Simulation summary

Q: What does r2SCAN give for orthorhombic YMnAl2 (space group Cmcm, no. 63)?
A: The colour CIELAB (L*) is 79, the colour CIELAB (a*) is 0.00, the colour CIELAB (b*) is 3 and the colour CIELAB (C*) is 3.

Q: What does r2SCAN give for hexagonal La10Ga3Ge3 (space group P-62m, no. 189)?
A: The field gradient Vzz (Ga) is 4.97 ×10²¹ V/m², the field gradient's asymmetry (Ga) is 0.24, the quadrupole coupling size (Ga) is 20.5 MHz, the highest NQR line (Ga) is 10.4 MHz, the field gradient Vzz (Ge) is 8.77 ×10²¹ V/m² and the field gradient's asymmetry (Ge) is 0.02.

Q: What does r2SCAN+U give for triclinic Li2AlVO4 (space group P-1, no. 2)?
A: The mean electron effective mass is 16.00 m_e.

Q: What does r2SCAN give for Sr2AuAl7 (space group P4mm)?
A: The shear modulus is 40.2 GPa, the Young's modulus is 100 GPa, the Poisson ratio is 0.25, the density is 4.30 g/cm³, the hydrostatic bulk modulus is 66.1 GPa and the universal anisotropy index is 0.19.

Task: estimate the r2SCAN+U result for cubic Ba2UCmO6 (space group Fm-3m, no. 225).
Answer: highest NQR line (O) 0.339 MHz

Q: What does r2SCAN give for tetragonal Ca2Pt4Ga3Bi (space group P-4m2, no. 115)?
A: The resistivity times mean free path along worst axis is 33.1 ×10⁻¹⁶ Ω m².

Q: What does r2SCAN+rVV10 shifted to the HSE06 gap give for monoclinic BeIn2Br4 (space group P21/m, no. 11)?
A: The onset of direct absorption at 1 per μm is 3.33 eV, the calculated onset above band gap is 0.12 eV, the onset of direct absorption at 10 per μm is 3.75 eV, the direct absorption at 589 nm is 0.00 per μm and the efficiency of an ideal solar cell 0.5 μm thick by direct absorption is 2.0 %.

Q: What does r2SCAN+rVV10 shifted to the HSE06 gap give for tetragonal AcCuCl4 (space group I41/a, no. 88)?
A: The refractive index at long wavelengths is 1.88, the electronic permittivity is 3.52, the refractive index at 589 nm is 1.91, the birefringence at long wavelengths is 0.016, the birefringence at 589 nm is 0.020 and the Abbe number is 34.

Q: What does r2SCAN give for the 99Ru Mössbauer spectrum of BaRu2Ga2B (space group P4/mmm)?
A: The isomer shift against Ru metal (Ru) is -0.37 mm/s, the quadrupole coupling (Ru) is 0.58 mm/s, the field gradient Vzz (Ru) is 7.54 ×10²¹ V/m² and the field gradient's asymmetry (Ru) is 0.81.

Q: What does r2SCAN give for orthorhombic Mg5Pd2Ag (space group Pbam, no. 55)?
A: The mean Bader charge (Mg) is 1.50 e, the mean Bader charge (Pd) is -2.63 e and the mean Bader charge (Ag) is -2.24 e.

Q: What does r2SCAN give for tetragonal Hf2FeCoRh2Al2 (space group P-4m2, no. 115)?
A: The largest spin moment within a sphere is 1.34 μB.

Task: estimate the r2SCAN result for monoclinic Y2Ag3MgSe6 (space group C2/m, no. 12).
Answer: plasma frequency 2.09 eV, rms Fermi velocity 3.47 ×10⁵ m/s, resistivity times mean free path 42.1 ×10⁻¹⁶ Ω m², lowest plasma frequency 0.86 eV, highest plasma frequency 2.84 eV and resistivity times mean free path along best axis 25.6 ×10⁻¹⁶ Ω m²

Q: What does r2SCAN give for Sr2Mg(OH)6 (space group P21/c)?
A: The electron mass (at 3° from a) is 0.44 m_e and the electron mass (across that direction) is 0.46 m_e.

Task: estimate the r2SCAN result for Ca3SbO6 (space group R-3).
Answer: plasma frequency 1.00 eV, rms Fermi velocity 0.86 ×10⁵ m/s, resistivity times mean free path 44.0 ×10⁻¹⁶ Ω m², lowest plasma frequency 0.88 eV, highest plasma frequency 1.05 eV and resistivity times mean free path along best axis 40.2 ×10⁻¹⁶ Ω m²

Q: What does r2SCAN give for monoclinic La4Ni2InGe4 (space group C2/m, no. 12)?
A: The quadrupole coupling size (In) is 207 MHz and the highest NQR line (In) is 33.6 MHz.

Task: estimate the r2SCAN result for Ca2MgRh2 (space group P4/mbm).
Answer: volume 21 Å³/atom

Task: estimate the r2SCAN+rVV10 result for Tl5AgI4Br2 (space group Amm2).
Answer: nearest neighbours (Ag–I) 2.83 Å and nearest neighbours (Tl–Br) 3.20 Å

Q: What does r2SCAN+rVV10 shifted to the HSE06 gap give for triclinic C22H24CuN4O4 (space group P-1, no. 2)?
A: The onset of direct absorption at 1 per μm is 4.32 eV, the calculated onset above band gap is 0.41 eV, the onset of direct absorption at 10 per μm is 5.22 eV, the direct absorption at 589 nm is 0.00 per μm and the efficiency of an ideal solar cell 0.5 μm thick by direct absorption is 0.0 %.

Q: What does r2SCAN give for monoclinic Nb2NiRh2 (space group C2/m, no. 12)?
A: The absorption of a small sphere in water (400 to 700 nm) is 9.5 μm²/μm³ and the absorption of a small sphere in water (700 to 1350 nm) is 3.6 μm²/μm³.

Q: What does r2SCAN give for trigonal CaAlTeO6 (space group P-31c, no. 163)?
A: The electrons per atom (filled shells, O 2p) is 5.0 and the band centre from the Fermi level (filled shells, O 2p) is -2.16 eV.

Q: What does r2SCAN give for orthorhombic Zr2RhPt5 (space group Pbam, no. 55)?
A: The unscreened plasma energy of free electrons is 3.50 eV, the least unscreened plasma energy over polarisations is 3.41 eV, the lowest plasmon is 12.90 eV, the sunlight absorbed by an opaque piece is 45 %, the daylight through a 10 nm film is 15 % and the width of hyperbolic range is 0.00 eV.

Task: estimate the r2SCAN+rVV10 result for trigonal Zn3In2S6 (space group P3m1, no. 156).
Answer: gap slope with pressure 83.1 meV/GPa, calculated gap slope with log volume -5.63 eV, calculated least direct gap slope with log volume -5.63 eV and hydrostatic bulk modulus 67.8 GPa

Q: What does r2SCAN+U+rVV10 give for monoclinic TlSrMnBr5 (space group C2/c, no. 15)?
A: The mean Bader basin volume (Tl) is 34.7 Å³, the mean Bader basin volume (Sr) is 19.5 Å³, the mean Bader basin volume (Mn) is 15.3 Å³ and the mean Bader basin volume (Br) is 43.0 Å³.

Q: What does r2SCAN+rVV10 give for monoclinic NaNpCl5 (space group C2/c, no. 15)?
A: The magnetisation is 0.17 T.